Computed values

[DD-PBE0 on HSE06 geometries] diamond (C), substitutional cobalt, charge -1, spin 1, about C3v symmetry, nucleus: C with 4 C at 1.51 to 1.55 Å, 2.6 Å from the atom with the most spin, mean of 3 alike: carbon-13 contact hyperfine coupling = 5.51 MHz, ¹³C anisotropic hyperfine parameter b (A∥ = a + 2b) = 0.96 MHz, atomic spin population (Voronoi partitioning) = 0.013 electrons
[r2SCAN on HSE06 geometries] 4H-SiC (P63mc), Be on Si's site next to vanadium (V, which isn't a vacancy) on Si's site, 4H polytype, charge 0, spin 1/2, on the hexagonal site of Si and the quasi-cubic site of Si, about C1 symmetry, nucleus: C with 1 Be at 1.82 Å and 3 Si at 1.85 to 1.87 Å, 3.19 Å from the atom with the most spin (remark: in a test radical the isotropic part was over 25% off the all-electron value): carbon-13 contact hyperfine coupling = 20.6 MHz, ¹³C anisotropic hyperfine parameter b (A∥ = a + 2b) = 8.53 MHz